Formula & System & Functional & Remark & Result \\
\hline
the gas-phase reaction CH3CH(CH3)NCHCH3 → CH3CHCH3 + CH3CHN & - & a collision-limit estimate on ωB97M-V//PBE0-D3(BJ) with Lindemann falloff & not checked against measurements & log10 of the upper-bound rate coefficient in s⁻¹ (300 °C, 100 Pa N$_{2}$ buffer gas) -8.0 \\
a 5-atom Ru cluster on β-Si3N4(10-10) with 4.5 NH2 and 4.5 NH per nm² & unreacted with the surface & r²SCAN+rVV10 & this method missed its lab check; may include a change of the surface itself; an atom lies within the surface; a lower flat form between the capping groups may have been missed; rests on an intact structure that is metastable against reacting with the surface; the flat form isn't level & energy of the heaped or upright form less the flat-lying form -3.29 eV \\